DFT results

Q: What does HSE06 ΔSCF on r2SCAN+rVV10 geometries give for a Mo atom (in ClMoO2; bonded to 2 O and Cl, and to 2 O of the surface) of the adsorbed product of the step O-H* + MoO2Cl2 → O-MoO2Cl* + HCl on anatase TiO₂(001) hydroxylated to 4.7 terminal OH groups/nm² (adsorbed at an areal density of 0.78/nm²) (remark: not checked against measurements; the real surface's full reconstruction is left out; the product may have lower forms; less sure, as electrons probably drifted into a level that the hole pulls down; less sure for a transition metal in a compound)?
A: The core-level Mo 3d5/2 binding-energy shift (relative to Mo bonded to 2 O and 2 Cl in gaseous MoO2Cl2) is -1.12 eV.

Task: estimate the RPBE on r2SCAN+rVV10 geometries result for a shorted capacitor of wurtzite Al0.67Sc0.33N (0001) on Pt(111) and under Nb-ended NbN(111) (8 cation planes thick, ordered alloy with zigzag chains of the rarer cation, fcc Pt and rock-salt NbN strained to fit the film, abrupt single-domain model, polarized toward the top interface) (remark: not checked against measurements; the top electrode is strained by up to 5.0%; a band edge is near the Fermi level in r2SCAN+rVV10, so carriers may spill into the film).
Answer: out-of-plane electric field in the film (negative if it opposes the polarization) -7.3 MV/cm

Task: estimate the r2SCAN+rVV10 result for PH₃ adsorbed on bare Ge(111), with adatoms and rest atoms (2×2) (non-dissociative adsorption, θ = 0.60 nm⁻²).
Answer: deformation energy of the surface 0.00 eV, deformation energy of the adsorbate 0.01 eV, interaction energy of the deformed adsorbate and surface -0.35 eV, nonlocal dispersion term of the adsorption energy -0.16 eV, zero-point energy change on adsorption 0.03 eV and highest harmonic wavenumber of the adsorbate 2395 cm-1

Q: What does HSE06 on r2SCAN geometries give for an O atom (bonded to 1 In, 1 Ga and 1 Zn; 2.80 Å from the defect) at an O vacancy with one H 4.2 Å away (charge -1; as H on metal; the missing O was bonded to 1 In and 3 Zn; the metals nearest to the vacant site are Ga at 1.5 Å, In at 1.8 Å, Zn at 2.5 Å, Zn at 2.6 Å and Zn at 3.3 Å) in amorphous oxide with a metal composition of In:Ga:Zn = 1:1:4 (remark: such values missed their lab check; a learned potential made the glass; metals trap two of the electrons, and in HSE06 such forms are almost never as stable as charge +1)?
A: The quadrupole coupling C_Q of ¹⁷O is 5.40 MHz.

Q: What does r2SCAN+rVV10 give for the reaction O-H* + O-SiH2I* → (O)2SiH2* + HI (later ligand exchange; following O-H* + SiH2I2 → O-SiH2I* + HI; the grafted Si is bonded to one O of the surface) on amorphous InGaZnO4 with 6.9 OH per nm² (1.16 nm² cell) (remark: one patch of a glass that a learned potential made)?
A: The length of the new Si-O bond in the product is 1.63 Å.

Task: estimate the r²SCAN result for C_N–V_N in β-Si₃N₄ (N sites: CN = 3 to Si, d_avg = 1.73 Å, and CN = 3 to Si, d_avg = 1.74 Å, M = 0 μB (q = 0), 1 μB (q = -1)) (remark: from an extrapolated curve; such barriers missed their lab check, and real ones can be far lower).
Answer: classical capture barrier from the configuration-coordinate curves (electron capture at charge 0) 0.08 eV

Q: What does rev-vdW-DF2 give for the splitting of adsorbed WOCl₄ into adsorbed WCl₄ and one O adatom on the Si-terminated (112) face of tetragonal WSi₂ precovered with oxygen at an areal density of 12.1 atoms/nm² (slab area 1.24 × 10⁻¹⁴ cm² per cell) (remark: this method missed its lab check on clean surfaces' barriers; the barrier may be far too high, as the path may not begin at the reactant's lowest pose; the surface itself rearranges; the layer rearranges into a higher form than its reference, and a lower one may exist; may include a further rebuilding of the surface; it binds differently on the clean surface)?
A: The energy of the transition state less that on the clean surface, both relative to the gas is 2.11 eV.

Task: estimate the r2SCAN ΔSCF on HSE06 geometries result for a C atom (bonded to 3 Si at 1.86 to 1.95 Å and 1 P at 1.89 Å; bonded to the added P; 1.4 Å into the 4H-SiC from the interface at the Si face (0001) of 4H-SiC) at a Si dangling bond (backed by three C) with P in place of the Si (charge 0; 0.6 Å into the 4H-SiC from the interface at the Si face (0001) of 4H-SiC) in a stack of SiO₂/4H-SiC (polar faces) (remark: atoms' shifts narrowly missed their lab check; one small model of the interface).
Answer: core-level C 1s binding-energy shift (relative to the mean line inside the 4H-SiC without the defect) 0.50 eV

Task: estimate the PBE0-D3(BJ) on r2SCAN+rVV10 geometries result for one triplet O2 molecule in glassy HfO₂ (lowest-energy site in one cell, centered 1.98 Å from the nearest atom of the pristine glass, shortest O–O contact 2.16 Å) (remark: not checked against measurements; a learned potential made the glass; the search can miss sites where the gas takes an electron or reacts; the gas is partly an ion, which semilocal DFT favours; some of the gas's spin passes to the glass).
Answer: solution energy (from the free gas, negative if bound) 1.76 eV

Task: estimate the ωB97M-V/SMD//B3LYP-D4 with 12 explicit outer waters result for the aqueous half-reaction [Ru(NH3)3(H2O)4]⁴⁺ + e⁻ ⇌ [Ru(NH3)3(H2O)3]³⁺ + H2O (remark: the method's mean absolute error on like measurements is 0.19 V).
Answer: standard reduction potential vs SHE 2.25 V

Task: estimate the r²SCAN result for an O atom (bonded to 4 In; 2.94 Å from the defect) at an O vacancy with one H 3.1 Å away (charge -1; as H on metal; the missing O was bonded to 4 In; the metals nearest to the vacant site are In at 1.7 Å, In at 1.9 Å, In at 2.2 Å, In at 3.1 Å and In at 3.7 Å) in amorphous oxide with a metal composition of In:Ga:Zn = 10:1:1 (remark: such values missed their lab check; a learned potential made the glass; it may ionize in a larger cell; metals trap two of the electrons, and in HSE06 such forms are almost never as stable as charge +1).
Answer: quadrupole coupling C_Q of ¹⁷O -2.81 MHz and field-gradient asymmetry η 0.67

Q: What does PBEsol on r2SCAN geometries give for a Zr_Si center in TaSi₂ (P6₂22, #180) (remark: not checked against measurements)?
A: The solution energy (against bulk Zr and bulk Si) is 2.16 eV.

Task: estimate the r2SCAN+rVV10 result for one O₂ molecule on free-standing graphene with an N_4V_2 defect (a divacancy whose 4 rim atoms are N) (at the penetration transition state) (remark: the gas bonds to the opening on its way, and may stay there; the molecule splits and forms again on the way; the molecule can also react with the sheet).
Answer: widening of the opening (mean in-plane move of the nearest atoms away from the guest) -0.11 Å, largest displacement of an atom of the sheet 0.19 Å, deformation energy of the sheet 0.91 eV and net spin moment 2 μB

Task: estimate the dielectric-dependent r2SCAN hybrid on r2SCAN geometries result for Te_Si at the perfect screw dislocation in Si (Fd-3m, #227) (Burgers vector 1/2⟨110⟩, line along ⟨110⟩, core structure: glide set, reconstructed with a double period, one defect per 15.4 Å of line) (remark: the same calculation in r2SCAN missed its lab check).
Answer: binding energy to the dislocation (positive if they attract, Fermi level at mid-gap, charge +1 at the core and +2 in the bulk) 0.91 eV

Q: What does r²SCAN give for C-doped AlAs (F-43m, 6.25% of As sites substituted, 1.4×10²¹ cm⁻³) (periodic dopants in the neutral charge state, lattice vectors of the r2SCAN-relaxed undoped host, spin-orbit effects omitted) (remark: not checked against measurements)?
A: The Fermi level below the valence band edge (undoped host with as many holes in jellium) is 0.227 eV.

Task: estimate the optB88-vdW//rev-vdW-DF2 result for NH₃ on Al/Cu-terminated η2-CuAl(001) (axis setting b < c < a) (remark: the same calculation in rev-vdW-DF2 missed its lab check).
Answer: adsorption energy (negative if bound) -1.12 eV

Task: estimate the PBEsol result for Nb_2 cluster on bare TiSi₂(001) with the C54 (Strukturbericht) structure (lowest-energy motif found, surface reactions not excluded) (remark: the same calculation in r2SCAN+rVV10 missed its lab check; may include a change of the surface itself; it reacts with the surface, and a lower structure may well be missing; the thin slab distorts; the surface is metastable, as it has a lower form).
Answer: binding energy per atom against isolated adatoms (positive if bound) -1.33 eV and energy per atom relative to the bulk metal 0.35 eV

Task: estimate the HISS result for a Nᵢ center in ordered Hf₀.₅Zr₀.₅O₂ (Pc, #7) (total magnetic moment 1 μB for q = 0 and 0 μB for q = -1) (remark: one vibration describes it poorly; the host also self-traps holes; such values missed their lab check).
Answer: emission width at 0 K (hole capture at charge -1) 0.57 eV

Task: estimate the r²SCAN result for amorphous indium tin zinc oxide (In:Sn:Zn = 1:1:1 in atomic ratio) with interstitial hydrogen (q = -1, H attached to an O that binds Zn at 2.06 Å, In at 2.20 Å and In at 2.46 Å, with the second-nearest O 1.88 Å from H) (remark: a learned potential made the glass; this method's wavenumbers just missed their lab check).
Answer: harmonic O-H stretch wavenumber 3436 cm-1, O-H bond length 0.981 Å and Bader charge of H 0.61 e

Task: estimate the DD-RSH-CAM result for Na on Mo's site in 3R-MoS2 (R3m) (remark: a charge may not be stable).
Answer: transition level below conduction band (-2/-3) 0.08 eV

Q: What does r²SCAN give for an O atom (bonded to 3 Ga; 3.05 Å from the defect) at an O vacancy (charge 0; the missing O was bonded to 3 Ga; nearest metals Ga at 1.4 Å, Ga at 1.5 Å, Ga at 2.8 Å, Ga at 3.2 Å and Ga at 3.3 Å) in non-crystalline Ga₂O₃ (remark: not checked against measurements; a learned potential made the glass; with the core hole its sign may differ)?
A: The initial-state O 1s binding-energy shift (relative to its element's mean in the defect-free film) is -0.50 eV and the initial-state O 1s binding-energy shift (relative to the same atom without the defect) is -0.30 eV.

Q: What does r²SCAN give for a Zn atom (bonded to 4 O; 3.66 Å from the defect) at an O vacancy (charge 0; the missing O was bonded to 2 Ga and 1 Zn; nearest metals Ga at 1.2 Å, Ga at 1.6 Å, Zn at 2.1 Å, Zn at 2.8 Å and Ga at 3.2 Å) in amorphous Ga-Zn-O with Ga:Zn = 1:1 (remark: such values missed their lab check; a learned potential made the glass)?
A: The quadrupole coupling C_Q of ⁶⁷Zn is 19.6 MHz and the field-gradient asymmetry η is 0.74.

Task: estimate the r2SCAN on r2SCAN+rVV10 geometries result for a C atom (in CH3; bonded to 3 H, and to 3 W of the surface) of the adsorbed product of the step InMe3 → InMe2* + Me* on pristine tungsten (110) substrate (adsorbed at an areal density of 0.88/nm²) (remark: the product may have lower forms).
Answer: Bader charge of C (ground state) -0.66 e, Bader charge of C (with the core hole, counting its charge) -1.32 e and adsorbate's gain of Bader electrons with the core hole (which overstates the charge transfer) 0.67

Task: estimate the HSE06 result for Rh on C's site in Si2CN4 (Aea2).
Answer: distance from the Rh atom to its nearest neighbour, N (charge +1) 1.66 Å, displacement of the Rh atom from the lattice site (charge +1) 0.87 Å, distance from the Rh atom to its nearest neighbour, N (charge 0) 1.73 Å, displacement of the Rh atom from the lattice site (charge 0) 1.04 Å, distance from the Rh atom to its nearest neighbour, N (charge -1) 1.75 Å and displacement of the Rh atom from the lattice site (charge -1) 1.23 Å